CFCO/Ru(0001) was studied in rev-vdW-DF2 (remark: this method missed its lab check), where its energy of formation from H2O(g), CH4(g), HF(g) and H2(g) equals 3.06 eV. Within RPBE//rev-vdW-DF2, Ru(CH3NC(CH3)NCH2)(Me-amd)(CO)2 adsorbed on Ru/Si-terminated CsCl-type RuSi(110) (Me-amd: N,N'-dimethylacetamidinate) (remark: the same calculation in rev-vdW-DF2 missed its lab check; some starts fell apart, so it may be short-lived) is found to have a formation energy w.r.t. Ru(s) + CH4(g) + NH3(g) + H2O(g) + H2(g) of 15.98 eV. Within r²SCAN+rVV10//rev-vdW-DF2, CH3C(O)O adsorbed on Rh(111) (remark: the same calculation in rev-vdW-DF2 missed its lab check; the slab's lower magnetic state isn't used) is found to have an E_form (ref. CH4(g), H2O(g), H2(g)) of 1.49 eV. H(ads) on Ir(111) predosed with Si to 15.5 atoms per nm² (in-plane cell area 1.61 nm²) was studied in RPBE//rev-vdW-DF2 (remark: the same calculation in rev-vdW-DF2 missed its lab check on clean surfaces), where its formation energy referenced to gas-phase H2 equals 0.10 eV.